First-principles data

| Crystal | Case | Functional | Remark | Added area-specific resistance vs. the undoped boundary [fΩ m²] | Area-specific resistance [fΩ m²] | Mean electron reflection probability [%] | Ballistic Landauer conductance per unit area [×10¹⁵ S/m²] |
|---|---|---|---|---|---|---|---|
| Ti at the Σ5 (210)[001] symmetric tilt grain boundary in bcc W | substituting for W, 1.11 solute atoms per nm² | PBEsol + spin-orbit coupling + Landauer transport | the same calculation in r2SCAN missed its lab check on pure metals' clean boundaries; may not be converged | 0.060 | 1.65 | 56.6 | 0.3436 |
| Ni at the Σ19 (331)[1-10] symmetric tilt grain boundary in fcc Cu | substituting for Cu, 3.59 solute atoms per nm² | PBEsol + Landauer transport | the same calculation in r2SCAN missed its lab check on pure metals' clean boundaries; the solute hardly binds there; the solute's site lies off the boundary plane; may not be converged | 0.030 | 0.281 | 24.6 | 0.8729 |
| Ti at the Σ3 (112)[1-10] symmetric tilt grain boundary in fcc Rh | substituting for Rh, 2.83 solute atoms per nm² | PBEsol + Landauer transport | the same calculation in r2SCAN missed its lab check on pure metals' clean boundaries; may not be converged | 0.087 | 0.472 | 52.1 | 1.103 |
| Ta at the Σ9 (221)[1-10] symmetric tilt grain boundary in fcc Ir | substituting for Ir, 4.51 solute atoms per nm² | LAK + Landauer transport | the same calculation in r2SCAN missed its lab check on pure metals' clean boundaries; may not be converged | 0.307 | 0.982 | 65.4 | 0.6661 |
| Σ3 (111)[1-10] symmetric tilt grain boundary of CsCl-structured NiAl with substitutional Mo on Al sites | 1.76 solute atoms per nm² | PBEsol + Landauer transport | the same calculation in r2SCAN missed its lab check on pure metals' clean boundaries; may not be converged | 0.629 | 1.31 | 58.6 | 0.4483 |
| Cl-decorated (20-21)[1-210] symmetric tilt grain boundary in hcp Ru | substituting for Ru, 4.18 solute atoms per nm² | PBEsol + Landauer transport | the same calculation in r2SCAN missed its lab check on pure metals' clean boundaries; the solute changed the boundary's structure; may not be converged | 0.232 | 0.704 | 51.3 | 0.7278 |